Within rev-vdW-DF2, Sb/W$_2$N(001) (single adatom, clean surface, tetragonal β-Mo$_2$N structure type) (remark: the surface is metastable, as it has a lower form) is found to have a nearest-neighbor W distance at the lowest-energy site of 2.84 Å, a height above the topmost atom of the clean surface at the most stable adsorption site of 1.72 Å, a q$_{Bader}$ at the most stable adsorption site of -0.34 e and an abs(m$_s$) of the adatom from Hirshfeld partitioning, lowest-energy adsorption site of 0.00 μB. Within r²SCAN, an O atom (bonded to 4 In; 3.48 Å from the defect) at interstitial H (charge -1; as a hydroxyl; nearest metals In at 2.4 Å, In at 2.6 Å, In at 2.6 Å, In at 2.9 Å and In at 2.9 Å) in amorphous In2O3 (remark: such values missed their lab check; a learned potential made the glass; it may ionize in a larger cell; metals trap two of the electrons, and in HSE06 such forms are almost never as stable as charge +1; includes a lasting rearrangement of the glass) is found to have a C_Q(¹⁷O) of 2.51 MHz and an EFG asymmetry parameter η of 0.43. Within optB86b-vdW on r2SCAN geometries, a Pd-on-N substitution (PdN) in cubic HfN (hafnium nitride) (Fm-3m) (element-rich limits at μ$_i$ = μ$_i$(pure element) or where a vacancy formation energy reaches zero, other compounds neglected) (remark: not checked against measurements) is found to have a heat of solution of bulk palladium at the Hf-rich limit of 3.00 eV and a heat of solution of bulk palladium at the N-rich limit of 4.66 eV. the gas-phase reaction Mo(CH2CHCH2)Cp(CO)2 + BCl$_3$ ⟶ MoCpCl(CO)2 + BCl$_2$CH$_2$CHCH$_2$ was studied in transition-state theory with Eckart tunneling on ωB97M-V//ωB97X-D3(BJ) (remark: not checked against measurements), where its log10 of the ratio of reaction rate to collision rate at 100 °C in the high-pressure limit equals -12.7, its log10 of the ratio of reaction rate to collision rate at 200 °C in the high-pressure limit equals -11.4, its log10 of the ratio of reaction rate to collision rate at 300 °C in the high-pressure limit equals -10.4 and its log10 of the ratio of reaction rate to collision rate at 400 °C in the high-pressure limit equals -9.8. Within harmonic transition-state theory on r2SCAN+rVV10//rev-vdW-DF2, the reaction Rh(MeCp)(chd)* → Rh(cyclo[C(CH2)CHCHCHCH])(chd)* + H* on Rh(111) precovered with 5.7 NH per nm² (1.57 nm² cell, chd: 1,3-cyclohexadiene) (remark: the same calculation in rev-vdW-DF2 missed its lab check on clean surfaces' barriers; the barrier may be far too high, as the path may not begin at the reactant's lowest pose; the slab's lower magnetic state isn't used; may be too fast, as any rise to the separated fragments isn't counted) is found to have a log10 of the forward rate constant in s⁻¹ at 200 °C of 5.3, a log10 of the forward rate constant in s⁻¹ at 300 °C of 6.6 and a log10 of the forward rate constant in s⁻¹ at 400 °C of 7.5. A complex of a Na-on-Mg substitution and a Na-on-Mg substitution (NaMg–NaMg) in MgO (magnesium oxide) (charge 0, spin 1, about D2h symmetry, nucleus: Mg with 6 O at 2.07 to 2.19 Å, 2.19 Å from the atom with the most spin, mean of 4 alike) was studied in r2SCAN on HSE06 geometries (remark: HSE06, which gave the structure, may spread the hole too far), where its e²qQ/h for ²⁵Mg equals 2.94 MHz and its net unpaired spin inside the atomic Voronoi polyhedron equals -0.005 electrons. A C atom (in C2H6N; bonded to 3 H and N; one of 2 alike) of the adsorbed product of the step SiMe3(NMe2) → SiMe3* + NMe2* on bare Ru(0001) surface (adsorbed at a surface density of 0.99 × 10¹⁴ per cm²) was studied in RPBE ΔSCF on r2SCAN+rVV10 geometries (remark: not checked against measurements; the product may have lower forms), where its core-level C 1s binding-energy shift (relative to C bonded to 3 H and N in gaseous SiMe3(NMe2), after adding the adsorbate-free surface's work function) equals -0.97 eV. gaseous InH2(NMe3) (name: dihydrido(trimethylamine)indium) was studied in binary-encounter-Bethe (BEB) theory on Hartree-Fock orbitals with an ωB97M-V threshold (remark: this method missed its lab check), where its total electron ionization (EI) cross-section maximum equals 15.3 Å². Within r²SCAN, an O atom (bonded to 1 In, 1 Ga and 1 Zn; 3.93 Å from the defect) at interstitial H (charge +1; as a hydroxyl; nearest metals Ga at 2.4 Å, Ga at 2.6 Å, In at 2.8 Å, In at 3.1 Å and Zn at 3.3 Å) in underdense amorphous InGaZnO$_4$ of density 5.24 g/cm³ (remark: such values missed their lab check; a learned potential made the glass; includes a lasting rearrangement of the glass) is found to have a C_Q(¹⁷O) of 5.82 MHz and an EFG asymmetry parameter η of 0.52. Within ωB97M-V/SMD//B3LYP-D4, the intermediate in the aqueous cleavage of the Si-N bond of Si(OSi(OH)3)(OH)2-NHSiH3 (a cluster model of nitride with silica on it) by HF with H3PO4 (3 further explicit waters, etchant at 1 mol/L, its parts already together, associative path; at this point: adduct) is found to have a Wiberg index of the scissile Si–N bond to the leaving group of 0.39, an IAO net charge q(Si) of the central atom of 1.91 e, an IAO-derived partial atomic charge on the N being displaced of -0.95 e and a Wiberg bond index (WBI) for the new Si-F bond of 0.52. Within rev-vdW-DF2, the band of the symmetric N-H stretch of weakly hydrogen-bonded NH2 bonded to Si (mixed with the symmetric N-H stretch of weakly hydrogen-bonded NH2 bonded to Hf and Si; one mode per cell) at the reacting site after the step N-H* + HfCl4 → N-HfCl3* + HCl on NH$_2$/NH-terminated amorphous Si$_3$N$_4$ (4.3 NH$_2$/nm², 4.3 NH/nm²) (1.2 nm² supercell) (remark: not checked against measurements; one small patch, and a learned potential made the glass; the product may have lower forms) is found to have a surface-normal component of the infrared intensity per cell of 5.9 km/mol. the gas-phase dissociation Co(CO)2(NO)(PMe3) → Co(CO)2(NO) + PMe3 was studied in B2GP-PLYP-D3(BJ)//ωB97X-D3(BJ) (remark: not checked against measurements), where its dissociation energy at 0 K equals 2.05 eV.